{"compound": "amorphous SiO2 with 1.4 free OH per nm²", "system": "ligand transfer O* + SOBr2 → O-SOBr* + Br*, which hands Br to a top Si atom (originally bonded to 4 O), 1.45 nm² cell", "method": "transition-state theory on rev-vdW-DF2//r2SCAN+rVV10", "remark": "not checked against measurements; a lower path may exist; one patch of a glass that a learned potential made; the barrier may be largely the molecule's release from another site; the site is in a strained three-membered ring; the surface is metastable, as it has a lower form", "log10 of the rate of crossing the barrier in s⁻¹ (from the gas at 1 Torr, per free site, 150 °C)": -12.7, "log10 of the rate of crossing the barrier in s⁻¹ (from the gas at 1 Torr, per free site, 250 °C)": -10.3, "log10 of the rate of crossing the barrier in s⁻¹ (from the gas at 1 Torr, per free site, 350 °C)": -8.6, "log10 of the rate constant of crossing the barrier in s⁻¹ (from the adsorbed state, 150 °C)": -6.7, "log10 of the rate constant of crossing the barrier in s⁻¹ (from the adsorbed state, 250 °C)": -2.9, "log10 of the rate constant of crossing the barrier in s⁻¹ (from the adsorbed state, 350 °C)": -0.4}